First-principles data

RPBE on r2SCAN+rVV10 geometries gives individual Ru atom on a free-standing 1H-MoS2 membrane with a single-atom Mo vacancy (remark: not checked against measurements; leaving the opening costs more) a barrier to cross the sheet from its most stable binding site of 4.97 eV.
HSE06+rVV10 on r2SCAN+rVV10 geometries predicts that one Hf atom on free-standing monolayer graphene with a pore from four removed atoms (one C and its three nearest neighbours) edged by 6 atoms each bearing one H (remark: not checked against measurements; assumes that the spin changes freely; leaving the opening costs more; a lower state that displaces an atom of the sheet isn't counted) has a barrier to cross the sheet from its most stable binding site of 0.24 eV.
HSE06+rVV10 on r2SCAN+rVV10 geometries gives one yttrium atom on an unsupported 1T-phase PtS2 monolayer with one sulfur vacancy on the upper side (remark: not checked against measurements) a barrier to cross the sheet from its most stable binding site of 2.16 eV.
r2SCAN+rVV10 gives one Cr atom on free-standing monolayer InSe with one Se vacancy in the upper face (remark: not checked against measurements) a barrier to cross the sheet from its most stable binding site of 1.24 eV.